Computed values

## CH3C(O)2CHC(CH)O* + O* → CH3C(O)2CHC(C)O* + OH* step on the (100) surface of Rh
r²SCAN+rVV10//rev-vdW-DF2 results
remark: not checked against measurements
reaction energy with each species adsorbed separately: -0.08 eV